We ran HSE06 on the Zr_Hf–Cu_i pair in monoclinic hafnia (charge +2, spin 1/2, about C1 symmetry, nucleus: Zr with 7 O at 2.04 to 2.26 Å, part of the defect, 3.8 Å from the atom with the most spin) (remark: hardly checked against measurements for such a metal; the isotropic part is numerically unsure by about 3 MHz; the isotropic part lacks core polarization) and found that its ⁹¹Zr hyperfine interaction tensor eigenvalue closest to zero is -0.62 MHz, its zirconium-91 principal hyperfine coupling (intermediate in magnitude) is -0.67 MHz and its A(⁹¹Zr) principal value (largest in magnitude) is -2.85 MHz.